At the LAK on r2SCAN geometries level, an O atom (bonded to 1 In, 1 Ga and 1 Zn; 2.93 Å from the defect) at an O vacancy (charge 0; the missing O was bonded to 1 In, 2 Ga and 1 Zn; nearest metals In at 1.6 Å, Zn at 2.0 Å, Ga at 2.3 Å, Ga at 2.5 Å and Ga at 2.8 Å) in InGaZnO4 in the amorphous phase (remark: such values missed their lab check; a learned potential made the glass) shows a ¹⁷O NMR quadrupolar coupling parameter C_Q of 4.34 MHz.